Simulation summary

Compound & Symmetry & System & Method & CBM depth below vacuum [eV] \\
\hline
Cl2 Li5 N1 & R$\bar{3}$m & (11$\bar{2}$0) surface plane, 5.4 Å film & r2SCAN meta-GGA & 1.2 \\